compound & symmetry & case & theory & remark & result & lab value \\
\hline
MgSe & P42/mnm & - & PET-OMat-S (machine-learned potential) & - & average volume per atom 28.1 Å³/atom & - \\
InPt2Zn & Pmm2 & +1% biaxial strain in the (010) plane & r2SCAN & - & lowest Γ-point phonon frequency excluding acoustic modes (imaginary reported as negative) 52.19 cm^-1 & - \\
gallium oxide (Ga2O3) & R3m & - & LAK & - & theoretical bandgap 2.73 eV & Ga2O3 (monoclinic, C2/m): band gap 4.9 eV \\
GaPtGe & F-43m & - & PET-OMat-S (machine-learned potential) & - & average volume per atom 18.3 Å³/atom & - \\
tetragonal hafnium oxide & - & +2% uniaxial strain along [110], other dimensions held & r2SCAN & - & strain energy E_s 6.794 meV/atom; uniaxial stress σ (positive in tension) 9.683 GPa & - \\
VCsOBrCl3 & P1 & - & AM05 & - & theoretical bandgap 0.95 eV & - \\
CoNiAl2 & P4/mmm & - & r2SCAN & - & E_form -0.60 eV per atom & - \\
Ni2Pt2Co & I4mm & - & LDA (VWN) & - & electronic DOS in a window of about ±0.2 eV centered on the Fermi energy 1.412 states/eV per atom; DOS spin polarization near E_F -52.28 %; largest single-site spin moment (m_max) 1.808 μ_B & - \\
NaCl-type gallium phosphide & - & - & TASK & - & electronic DOS in a window of about ±0.2 eV centered on the Fermi energy 0.478 states/eV per atom; mean magnitude of the group velocity on the Fermi surface 8.052 10⁵ m/s & - \\
Ni6Y2B & Fm-3m & - & vdW-DF & - & electronic DOS in a window of about ±0.2 eV centered on the Fermi energy 0.690 states/eV per atom & - \\
dizirconium silicide (Zr2Si) & I4/mcm & - & TM & - & electronic DOS in a window of about ±0.4 eV centered on the Fermi energy 0.568 states/eV per atom & - \\
ordered Ba0.5Ca0.5As & P-6m2 & - & SG4 & - & shear modulus (VRH average) 24.34 GPa; Hill-averaged Young's modulus 61.40 GPa; elastic stiffness coefficient c11 74.13 GPa; elastic stiffness coefficient c12 34.18 GPa; elastic stiffness coefficient c13 24.77 GPa; elastic stiffness coefficient c33 71.16 GPa & - \\
Pb6SnSe7 & R-3m & - & LDA & doubtful: the gap is so narrow that the bands may be crossed or inverted & theoretical bandgap 0.08 eV & - \\
CdPdMgBa & R3m & - & MACE-MPA-0 (machine-learned potential) & - & average volume per atom 29.1 Å³/atom & - \\
PbAg2STe2 & Cmc2_1 & - & PBEsol & - & electronic DOS in a window of about ±0.4 eV centered on the Fermi energy 0.615 states/eV per atom & - \\
Ag2SrSiS3Se & P1 & - & PBEsol & - & average volume per atom 21.9 Å³/atom & - \\